First-principles data

PBEsol on HSE06 geometries gives Ta on Ga's site in zinc-blende GaAs [F-43m] (charge 0, spin 1, about Td symmetry, nucleus: As with 3 Ga at 2.46 Å and 1 Ta at 2.52 Å, 2.52 Å from the atom with the most spin, mean of 4 alike) (remark: the isotropic part lacks core polarization; in a test radical the isotropic part was over 25% off the all-electron value) an A_iso(⁷⁵As) of -35.1 MHz and a b(⁷⁵As) (anisotropic hf term, A∥ = a + 2b) of -2.31 MHz. DD-PBE0 on HSE06 geometries gives an As–vacancy defect pair (As_Ge–V_Ge) in germanium-I (at the measured lattice, charge 0, spin 1/2, about Cs symmetry, nucleus: As with 3 Ge at 2.48 Å, part of the defect, 3.62 Å from the atom with the most spin) (remark: probably depends on the cell's size; sensitive to the k-mesh; rough, as it's sensitive to the k-mesh; the isotropic part lacks core polarization) an A_iso(⁷⁵As) of 0.49 MHz and a b(⁷⁵As) (anisotropic hf term, A∥ = a + 2b) of -0.27 MHz.